[r2SCAN] monoclinic ordered Cd0.75Zn0.25Se (Pm, no. 6), +2.4% uniaxial strain along [100], other dimensions held: mean NN distance = 2.578 Å, shortest center-to-vertex distance in the Zn coordination polyhedron = 2.485 Å, d_max from Zn to its first coordination shell = 2.533 Å